{"formula": "a single W adatom on Mo(110)", "xc": "r2SCAN+rVV10", "distance to the nearest Mo atom (at the easiest hop's saddle) [Å]": 2.35, "height above the clean surface's outermost atom (at the easiest hop's saddle) [Å]": 1.83, "Bader charge (at the easiest hop's saddle) [e]": -0.18, "magnitude of its Hirshfeld spin moment (at the easiest hop's saddle) [μB]": 0.00}
{"formula": "alpha-quartz SiO2", "sg": "P3221", "case": "N on O's site next to interstitial Na, charge 0, atom: Na with 5 O at 2.19 to 2.64 Å, 1 N at 2.32 Å and 3 Si at 2.79 to 2.82 Å, part of the defect", "xc": "HSE06 ΔSCF on r2SCAN geometries", "remark": "such values missed their lab check, which had only other elements", "core-level Na 1s binding-energy shift (relative to interstitial Na at charge +1) [eV]": -1.59}
{"formula": "monoclinic hafnia", "case": "Li substitutional on Hf, total magnetic moment 1 μB for q = -2 and 0 μB for q = -3", "xc": "DFT-HSE06", "remark": "one charge is never the lowest (negative U); from an extrapolated curve; such barriers missed their lab check, and real ones can be far lower", "Marcus capture barrier (electron capture at charge -2) [eV]": 1.62}
{"formula": "CH3CH2CH on the (111) surface of nickel", "xc": "r2SCAN+rVV10//rev-vdW-DF2", "remark": "the same calculation in rev-vdW-DF2 missed its lab check", "formation energy (against CH4(g) and H2(g)) [eV]": 2.09}
{"formula": "gas-phase reaction e + BCl2Br → BClBr + Cl⁺ + 2e", "xc": "B2GP-PLYP-D3(BJ)//ωB97X-D3(BJ)", "remark": "not checked against measurements", "thermochemical threshold energy at 0 K [eV]": 17.87}
{"formula": "Ti2GaN", "sg": "P63/mmc", "case": "r2SCAN structure", "xc": "LAK + Boltzmann transport with a constant mean free path", "remark": "the same calculation in r2SCAN missed its lab check", "apparent carrier density from the size of the mean Hall coefficient at 295 K [×10²² cm⁻³]": 2.54, "Hall mobility at 295 K per nm of mean free path [cm²/(V s)]": 1.68}
{"formula": "TiC", "sg": "Fm-3m", "case": "Ag on C's site, rich limits set by the pure elements or spontaneous vacancies, ignoring other compounds", "xc": "RPBE on r2SCAN geometries", "remark": "not checked against measurements", "solution energy (Ti-rich, Ag from bulk Ag) [eV]": 4.46, "solution energy (C-rich, Ag from bulk Ag) [eV]": 4.96}
{"formula": "CH3CH2CH2CH2* on Si-terminated CoSi2(111)", "xc": "RPBE//rev-vdW-DF2", "remark": "the same calculation in rev-vdW-DF2 missed its lab check", "formation energy (against CH4(g) and H2(g)) [eV]": 2.94}